Calculated properties

| crystal | space group | system | functional | remark | result |
|---|---|---|---|---|---|
| intermetallic BaMgAl₃ | I-4m2, No. 119 | Li at the Mg position, on 1 of 9 sublattice sites | DFT-LDA | doubtful: it includes the strain energy of another functional's geometry | substitution energy E_sub 0.1 eV |
| intermetallic TaPd₅Zn₄ | P4/mmm, No. 123 | neutral Ta-site vacancy, supercell size: 40 atoms | HSE06 hybrid DFT | - | density of states within about 0.4 eV of the Fermi energy 0.268 states/eV per atom |
| La2Ru2Al | C2/c | - | GGA-PBEsol | - | density of states within about 0.4 eV of the Fermi energy 0.615 states/eV per atom; G_Hill 24.78 GPa; Young's modulus E in the Hill approximation 68.30 GPa; Poisson's ratio (Hill) 0.378; polycrystalline longitudinal sound velocity 4.003 km s⁻¹; speed of sound (shear waves, polycrystal) 1.772 km s⁻¹ |
| TaNb2WS8 | Pmm2 | O substituting for S (next to 1 Nb and 2 Ta), 1 in 16 | SCAN+rVV10 | doubtful: it includes the strain energy of another functional's geometry | substitution energy E_sub -2.0 eV |
| Mo₂P (dimolybdenum phosphide) | I4/mcm, No. 140 | - | r2SCAN+rVV10 | - | density of states within about 0.4 eV of the Fermi energy 0.676 states/eV per atom |
| V3P | I-4 | neutral H interstitial, 32-atom cell | r2SCAN meta-GGA | - | density of states within about 0.4 eV of the Fermi energy 0.755 states/eV per atom |
| Li₂MgZrSeS₃ | Pm, No. 6 | - | HSE06 hybrid DFT | - | computed energy band gap 1.4 eV |
| YZnPS | R-3m, No. 166 | free-standing 2D crystal, layer count 1 | rev-vdW-DF2 | - | computed energy band gap 1.1 eV |
| intermetallic Zr₅Ru₄Cu | P4/mmm, No. 123 | - | GGA-PBEsol | - | density of states within about 0.2 eV of the Fermi energy 0.483 states/eV per atom |
| La2MoO6 | I41/acd | - | r2SCAN meta-GGA | - | lattice constant a 5.800 angstrom; c-axis length 32.12 angstrom |
| Ga₄GeSb₂Te | I-42m, No. 121 | (100)-oriented surface, slab thickness = 9.0 Å | HISS | - | computed energy band gap 0.6 eV |
| WMoSSe₃ | P2/m, No. 10 | - | rVV10 | without LO-TO splitting | highest-frequency Γ mode without LO–TO splitting 379 cm^-1 |
| AgAuTe | C2/m | (001) surface, 11.1 Å film | GGA-PBEsol | - | density of states within about 0.2 eV of the Fermi energy 0.249 states/eV per atom |
| Ga₆PNAs₃Sb | Pm, No. 6 | - | AM05 | - | V/N 21 Å³/atom |
| Al₈As₃Sb₅ | Pm, No. 6 | - | HSE06 hybrid DFT | - | computed largest gap near EF 1.418 eV; computed ε(lowest unoccupied) − ε(highest occupied) 1.418 eV |
| Cu₂SnS₃ (dicopper tin trisulfide) | - | slab model of the (010) surface, film thickness ~11 Å, plane indexed on the ordered lattice, Se replacing the outermost S atoms | MS0 | - | ionization energy 4.5 eV |
| TaSnPtS6 | Cm | sheet, 1 layer | DFT-LDA | doubtful | vacuum work function 5.5 eV |
| Ba₆MgPbO₂ (barium magnesium lead oxide) | Fm-3m, No. 225 | - | r2SCAN meta-GGA | - | V/N 34 Å³/atom |
| As14Au2Te19 | P1 | middle pair | optB88-vdW | doubtful: it includes the strain energy of another functional's geometry | energy of the pair relative to the two isolated defects -0.325 eV |
| intermetallic Hf₃TiPd₂ | P4mm, No. 99 | neutral Pd-site vacancy (8-fold site), vs. pure elements, 24 atoms/cell | SOGGA | doubtful: it includes the strain energy of another functional's geometry | formation energy 2.7 eV |
| AcHO2 | P21/m | (100) surface, 17.3 Å film | GGA-PBEsol | - | CBM depth below vacuum 1.5 eV |
| intermetallic Pd₄Cu₃Sn₂ | C2/m, No. 12 | - | GGA-PBEsol | - | lowest zone-center optical phonon frequency (negative if imaginary) 61.91 cm^-1 |
| SnGeSe₄ | P2₁/m, No. 11 | free-standing 2D crystal, 2-layer slab | HSE06+D3 | - | computed energy band gap 0.9 eV |
| K₂SiAsP | Ima2, No. 46 | - | r2SCAN meta-GGA | - | electron effective mass 0.78 m_0 |